First-principles data

substrate-free ZrO2 film with a thickness of 6 cation layers, cut parallel to the (011) plane of the polar Pca21 crystal, polar axis c, with 3 H2O taken up on each face and 1 × (H⁺ taken off on the positive face and H⁺ added on the negative face) per 38 Å² cell by PBEsol on r2SCAN+rVV10 geometries (remark: not checked against measurements; rough, as the bare film leaves this phase) -> H2O uptake energy per cell with respect to the clean slab (negative values favor uptake) -6.280 eV
substrate-free Hf0.5Zr0.5O2 film 8 cation layers thick, cut parallel to the (112) plane of the tetragonal P42/nmc crystal, indexed on a 3.6 × 3.6 × 5.2 Å cell, Hf and Zr in alternate planes, with 2 × (O replaced by 2 F) on each face per 37 Å² cell by PBEsol on r2SCAN+rVV10 geometries (remark: not checked against measurements; rough, as the bare film leaves this phase) -> ΔE per O → 2 F exchange vs. the bare slab (HF in, H2O out, negative if favorable) -2.250 eV
a free-standing (100) film of 8 cation layers cut from tetragonal (P42/nmc) HfO2, indexed on a 3.6 × 3.6 × 5.2 Å cell, with 3 × (O replaced by NH) on each face per 37 Å² cell by LDA on r2SCAN+rVV10 geometries (remark: not checked against measurements; it may have no barrier to the lower form; rough, as the bare film leaves this phase; only metastable) -> reaction energy relative to the bare film per O replaced by NH, with NH3 consumed and H2O released (negative if favorable) 1.055 eV